{"compound": "N on O's site near the interface of amorphous SiO2 on amorphous InGaZnO4", "system": "3.0 Å into the amorphous InGaZnO4 from interface 1, at a site bonded to 1 Ga + 1 In + 2 Zn", "method": "HSE06", "remark": "one site in one model; a metastable level; the glass itself may hold the carrier; not converged with the cell's size; this method missed its lab check; includes rebonding", "vertical transition level relative to the a-InGaZnO4 valence band maximum, q = 0 → -1 [eV]": 3.65, "reorganization energy in the final charge state, q = 0 → -1 [eV]": 1.90, "vertical transition level relative to the a-InGaZnO4 valence band maximum, q = -1 → 0 [eV]": 0.71, "reorganization energy in the final charge state, q = -1 → 0 [eV]": 1.04, "configuration-coordinate difference ΔQ between the 0 and -1 charge states [amu^½ Å]": 15.0}